Simulation summary

PBEsol on HSE06 geometries run on rutile GeO2 in P4_2/mnm, tetragonal, Ge-site Fe (FeGe), charge -1, spin 5/2, about D2h symmetry, nucleus: Ge with 6 O at 1.84 to 1.93 Å, 2.87 Å from the atom with the most spin, mean of 2 alike (remark: the isotropic part lacks core polarization) finished: a_iso(⁷³Ge) = -1.39 MHz, ⁷³Ge dipolar hyperfine constant T (A∥ = a_iso + 2T) = -0.12 MHz
RPBE run on diffusion of the pair of substitutional Cl and a vacancy on N sites in bulk WC-type TaN (remark: not checked against measurements; not relaxed in its magnetic state) finished: migration energy barrier = 3.64 eV
RPBE ΔSCF on r2SCAN+rVV10 geometries run on bare Pt(111), O atom (in OH; bonded to H, and to 2 Pt of the surface) of the adsorbed product of the step H2O → OH* + H* (H2O dissociates at a bond to H), coverage 0.94 per nm² (remark: the program warned about the relaxation's electronic state; the product may have lower forms) finished: O 1s binding energy (referenced to the Fermi level, calibrated to one measured line) = 530.46 eV
RPBE//r2SCAN+rVV10 run on germanium (100)-(2×1) surface, dimer dangling bonds each saturated by one H, reaction Ge-H* + GaMe3 → Ge-GaMe2* + CH4 (ligand exchange on a hydrogen-ended surface), 1.28 nm² cell (remark: not checked against measurements) finished: E_ads before reaction (negative = bound) = 0.37 eV, energy of reaction between isolated reactants and isolated products = -0.72 eV, reaction energy ΔE, separated reactants → adsorbed products (before desorption) = -0.65 eV, product desorption energy = -0.08 eV
GGA-PBEsol run on clean Si0.75Ge0.25(001)-2×1, band of the wag of PH2 bonded to Si (one mode per cell) at the reacting site after the step PH3(g) → PH2* + H* (at the two atoms of one dimer (bare Si and bare Si)), 2.4 nm² cell (remark: the product may have lower forms) finished: harmonic frequency = 607 cm-1
LAK on r2SCAN geometries run on InAs:Ca (F-43m, N_Ca = 2.8×10²⁰ cm⁻³, 1.56% of In sites), periodic array of neutral dopants, at the undoped r2SCAN+rVV10 lattice, no spin-orbit coupling (remark: not checked against measurements) finished: depth of the Fermi level below the VBM (pristine host, same hole density, compensating jellium) = 0.111 eV
r2SCAN+rVV10 run on β-Si3N4 (0001) with surface densities of 6.0 nm⁻² for NH2 and 6.0 nm⁻² for NH, Cl atom (in Cl4Ta; bonded to Ta; one of 4 alike) of the adsorbed product of the step N-H* + TaCl5 → N-TaCl4* + HCl, coverage 0.67 per nm² (remark: the product may have lower forms) finished: interatomic distance between bonded Cl and Ta atoms = 2.35 Å, height relative to the topmost heavy atom of the surface before adsorption = 2.6 Å
rev-vdW-DF2 run on elementary step CO2* → CO* + O* on CoAl(110) (Al/Co termination) precovered with 6.6 CO nm⁻², 0.91 nm² cell (remark: not checked against measurements; the layer rearranges into a higher form than its reference, and a lower one may exist) finished: reaction energy E_rxn, non-interacting separate adsorbates = -1.35 eV
HSE06 on r2SCAN+rVV10 geometries run on zinc blende AlN with Mg on 25% of the cation sites and Hf on 25% of the cation sites, stress-free, one quasi-random Al24Mg12Hf12N48 cell (remark: not checked against measurements) finished: energy relative to the wurtzite-type (B4) structure = 39.1 meV per formula unit
optB88-vdW on rev-vdW-DF2 geometries run on pristine (110) face of RuO2, ordered monolayer of the sulfonic acid C4H10O3S (R-SO3H → RSO3* + H*, R = butyl, H* on a surface anion) (remark: not checked against measurements; r2SCAN+rVV10's magnetism here may be an artefact; a small difference, which magnifies errors; at one density or more, not every molecule is bonded to the surface; at one density or more, without spin, though the layer may be magnetic) finished: reaction energy per additional molecule as coverage goes from 3.40 to 5.10 nm⁻² (negative if favourable) = -1.0 eV
LAK on r2SCAN geometries run on indium zinc oxide (amorphous, 1 In per 3 Zn), O atom (bonded to 4 Zn; 2.81 Å from the defect) at an O vacancy holding two H (charge +2; as one H on metal and a hydroxyl; the missing O was bonded to 4 Zn; nearest metals Zn at 1.9 Å, Zn at 1.9 Å, Zn at 2.1 Å, Zn at 3.2 Å and Zn at 3.4 Å) (remark: such values missed their lab check; a learned potential made the glass) finished: electric quadrupole coupling constant C_Q of the O-17 nucleus = -2.44 MHz
ωB97M-V/C-PCM//B3LYP-D4 run on aqueous-phase scission of the gallium–nitrogen bond in Ga(NH2)2(NH3)-NHGa(NH2)2(NH3) (a molecular model for GaN) by the HF2⁻ ion, 3 further explicit waters, etchant at 1 mol/L, a path on which the metal first binds the new group (remark: this method missed its lab check; the metal has fewer neighbors than in many solids, so may react far more easily than its film; the metal may hold too few waters; ωB97M-V's barriers on metals are below measured ones; forms with a further bridge, which can be much lower, were left out) finished: free energy of activation ΔG_act (25 °C, max. rise from reactants or any prior minimum) = 51.4 kJ/mol, log10 of the Eyring rate constant per bond (s⁻¹) at 25 °C and 1 M etchant = 3.8
r2SCAN+rVV10 run on single In atom adsorbed at an A-type, square-microfaceted step of Ni(111) (remark: this method missed its lab check on metal adatoms) finished: adatom adsorption energy at the lower step edge, referenced to the isolated atom (negative if bound) = -4.029 eV
r²SCAN run on H_i defect in amorphous In-Ti oxide, cation ratio In:Ti = 5:1, 155-atom sample no. 6, Fermi level at the conduction band minimum, against ½H2 (remark: a learned potential made the glass; the activation energy is too high, to judge by measurements on In-Ga-Zn oxides) finished: E_f + Em (lowest formation energy, long-range migration barrier), q = +1 = 0.10 eV
r2SCAN on PBEsol geometries run on amorphous Co35Mo65, melt-quenched, begun with parallel moments (remark: this functional tends to overestimate metals' moments; a learned potential made the glass) finished: electronic DOS N(εF) per atom = 0.93 states/(eV atom)
r²SCAN run on 4H-SiC, Si-site Ga adjacent to H in an interstitial position (Ga_Si–H_i), on the quasi-cubic site of Si, net spin 1 μB at charge -1 and 0 μB at charge -2 (remark: one charge is never the lowest (negative U); the pair isn't bound at some charges; such energies were too low in their lab check) finished: Eem^vert (e⁻ capture, initial q = -1) = 0.69 eV, optical ionization energy (vertical) for electron detrapping from charge -2 = 1.94 eV, vertical emission energy for radiative hole capture at charge state -2 = 0.66 eV, E_opt (vertical), hole photoionization to the valence band from charge -1 = 1.92 eV
rev-vdW-DF2 run on adsorbed O3 on Ru(0001) with preadsorbed C2H5 at 4.9 per nm², 1.02 nm² cell (remark: this method missed its lab check on clean surfaces; includes a transfer of charge that depends on the cell, and is probably overstated; an adsorbed state may be short-lived; only a state on top of the layer, and a chemisorbed one may have been missed; it may split as it lands; the layer has a lower arrangement that the search missed; the search may have missed a lower arrangement of the layer) finished: adsorption energy ΔE_ads (exothermic negative) = -1.09 eV
HSE run on a Ge vacancy near the interface of SiO2 on Si0.75Ge0.25(110) strained to Si, 6.8 Å into the Si0.75Ge0.25 from interface 1, at a site bonded to 1 Ge + 3 Si, Fermi level at the VBM of Si0.75Ge0.25, against Ge (remark: one site in one model; a nearby site is lower; a lower state of another sort isn't counted; not converged with the cell's size; not checked against measurements) finished: formation energy, charge state +1 = 3.99 eV
DFT-LDA run on tetragonal (P42/nmc) Hf0.75Zr0.25O2 with La on 6.25% of the cation sites and compensating vacancies on 1.56% of the O sites, stress-free, one quasi-random Hf23Zr7La2O63 cell (remark: not checked against measurements; the tetragonal cell is distorted, and is tetragonal only on average) finished: shortest edge length of the pseudo-cubic unit cell = 5.064 Å, intermediate pseudo-cubic cell parameter = 5.065 Å, longest pseudocubic lattice parameter = 5.124 Å
HSE run on C_Si near the interface of 4H-SiC(11-20) capped with nitrided SiO2, 2.3 Å into the 4H-SiC from interface 1, at a site bonded to 3 C + 1 N (remark: one site in one model; one charge is only metastable; this method missed its lab check; includes rebonding) finished: mass-weighted distortion ΔQ (0/-2) = 5.5 amu^½ Å
HSE06 on r2SCAN geometries run on gallium zinc oxide (amorphous, 1 Ga per 1 Zn), O atom (bonded to 2 Ga and 1 Zn at 1.82 to 2.06 Å), defect-free, quenched sample 3 (remark: such values missed their lab check; a learned potential made the glass) finished: electric quadrupole coupling constant C_Q of the O-17 nucleus = 5.57 MHz
HSE06 on r2SCAN geometries run on amorphous In-Ga oxide (In:Ga = 2:1), In atom (bonded to 6 O; 3.76 Å from the defect) at an O vacancy (charge +2; the missing O was bonded to 1 In and 2 Ga; nearest metals Ga at 2.1 Å, In at 2.2 Å, Ga at 2.6 Å, Ga at 2.8 Å and In at 3.6 Å) (remark: such values missed their lab check, which had only other elements; a learned potential made the glass; includes a lasting rearrangement of the glass) finished: ¹¹⁵In NMR quadrupolar coupling parameter C_Q = -206 MHz
HISS run on oxygen vacancy in 2:3:1 amorphous In-Ga-Zn oxide (In:Ga:Zn cation ratio), Fermi level at the conduction band minimum, against ½O2 (remark: a learned potential made the glass; not checked against measurements) finished: standard deviation over samples of the lowest formation energy plus long-range migration barrier, charge +2 = 0.18 eV
r2SCAN on HSE06 geometries run on α-Al2O3, O-site Cl adjacent to Al-site Ge (ClO–GeAl), charge +1, spin 1/2, about C1 symmetry, nucleus: O with 3 Al at 1.85 to 2.01 Å and 1 Ge at 2.18 Å, 2.18 Å from the atom with the most spin (remark: this charge is never the stable one) finished: atomic spin population (Voronoi partitioning) = 0.073 electrons